MgRbSbCl$_6$ (space group P312) by PBEsol -> calculated E$_{gap}$ 3.4 eV